First-principles data

Q: What does r²SCAN+rVV10 give for C14H8N2S2 in No. 14?
A: The 3p orbital population per S atom (occupied states) is 3.8 and the mean energy of the filled sulfur 3p states measured from the valence band edge is -3.58 eV.

Task: estimate the r²SCAN+rVV10 result for CuTcBr6 in C2/m.
Answer: hull distance 33 meV/atom, cohesion energy 2.94 eV per atom and crystallographic density Dx 4.95 g/cm3

Task: estimate the DFT (r2SCAN) result for Ag2 Ba3 Mg1 in No. 123 (remark: metallic, and in good metals electrons carry most of the heat).
Answer: Pugh ratio (K/G) 1.88, vl 2.76 km/s, transverse elastic wave velocity vt 1.54 km/s, mean sound speed 1.71 km/s, T_Debye 154 K and minimum phonon thermal conductivity 0.29 W/(m·K)

Q: What does hybrid DFT (HSE06) give for Te2 Tm1 in No. 129 (remark: 4f levels left out)?
A: The calculated band gap is 0.00 eV.

Q: What does DFT (r2SCAN) give for B2 Pu1 Ru3 in No. 191?
A: The absorption cross section per particle volume (C_abs/V) for a small sphere immersed in water, 400 to 700 nm is 14 μm²/μm³ and the absorption cross section per particle volume (C_abs/V) for a small sphere immersed in water, 700 to 1350 nm is 4.6 μm²/μm³.

Task: estimate the DFT (r2SCAN) result for SrCoIrGe2 in I-4m2.
Answer: 4p orbital population per Ge atom (occupied states) 3.1 and occupied Ge 4p band center relative to the Fermi level -3.57 eV

Task: estimate the r²SCAN+U result for In1 Li1 Mo3 O8 in No. 156.
Answer: bulk modulus B 191 GPa

Q: What does r²SCAN+rVV10 shifted to the HSE06 gap give for C6H3ClN2O4 in No. 19?
A: The static refractive index n(0) is 1.84, the electronic dielectric constant is 3.39, the refractive index at a wavelength of 589 nm is 1.92, the long-wavelength refractive-index anisotropy is 0.108, the refractive-index anisotropy at 589 nm is 0.128 and the V-number is 14.

Q: What does r²SCAN+rVV10 give for Cr1 I1 Se1 in No. 63?
A: The effective electron mass in the c direction is 0.25 m₀, the effective mass of electrons along the crystallographic a axis is 5.3 m₀ and the electron effective mass along the b axis is 15 m₀.

Q: What does r²SCAN+U give for quadruple perovskite Cu3Mn4ThO12?
A: The intensity reflection coefficient at 450 nm is 21 %, the intensity reflection coefficient at 550 nm is 16 %, the intensity reflection coefficient at 633 nm is 17 % and the intensity reflection coefficient at 650 nm is 17 %.

Task: estimate the hybrid DFT (HSE06) result for Bi1 I1 Li2 O6 in No. 148.
Answer: calculated band gap 3.23 eV

Q: What does r²SCAN+rVV10 give for Hf1 Nb2 Se6 in No. 12?
A: The 5d orbital population per Hf atom (occupied states) is 2.8, the 4d orbital population per Nb atom (occupied states) is 4.0, the 4p orbital population per Se atom (occupied states) is 4.4 and the occupied Se 4p band center relative to the Fermi level is -3.19 eV.